formula, case, functional, remark, result
low-density non-crystalline InGaZnO4 (mass density 4.75 g/cm³), "O atom (bonded to 1 In and 2 Zn at 1.88 to 2.14 Å), defect-free, melt-quenched sample 1", r2SCAN with semicore states, "such values missed their lab check; a learned potential made the glass; the sign means little, as η is near 1", electric quadrupole coupling constant C_Q of the O-17 nucleus -3.28 MHz
a-In–Ga–Zn–O with cation ratio In:Ga:Zn = 3:1:2, "O atom (bonded to 2 In and 1 Ga; 2.78 Å from the defect) at an O vacancy (charge +2; the missing O was bonded to 4 In; nearest metals In at 2.0 Å, In at 2.3 Å, In at 2.4 Å, In at 2.4 Å and Ga at 3.3 Å)", DFT-r2SCAN, such values missed their lab check; a learned potential made the glass; includes a lasting rearrangement of the glass, electric quadrupole coupling constant C_Q of the O-17 nucleus 5.18 MHz; asymmetry parameter of the nuclear quadrupole interaction 0.36
a-In–Ga–Zn–O with cation ratio In:Ga:Zn = 2:2:1, "O atom (bonded to 1 In, 1 Ga and 1 Zn; 3.54 Å from the defect) at interstitial H (charge +1; as a hydroxyl; nearest metals Ga at 2.4 Å, Ga at 2.4 Å, In at 2.9 Å, In at 3.1 Å and Ga at 3.1 Å)", DFT-r2SCAN, such values missed their lab check; a learned potential made the glass, electric quadrupole coupling constant C_Q of the O-17 nucleus 5.61 MHz; asymmetry parameter of the nuclear quadrupole interaction 0.87
a-In–Ga–Zn–O with cation ratio In:Ga:Zn = 4:2:3, "O atom (neighbours Zn at 1.90 Å (which has 4 O), Zn at 1.95 Å (4 O), In at 2.20 Å (5 O), In at 2.32 Å (6 O); 2.52 Å from the defect) at an O vacancy holding one H (charge -1; as H on metal; the missing O was bonded to 1 In, 1 Ga and 2 Zn; nearest metals In at 1.4 Å, In at 2.1 Å, In at 2.1 Å, Zn at 3.0 Å and Ga at 3.4 Å)", HSE06 on r2SCAN geometries, "such values missed their lab check; a learned potential made the glass; metals trap two of the electrons, and in HSE06 such forms are almost never as stable as charge +1", electric quadrupole coupling constant C_Q of the O-17 nucleus -1.85 MHz; asymmetry parameter of the nuclear quadrupole interaction 0.22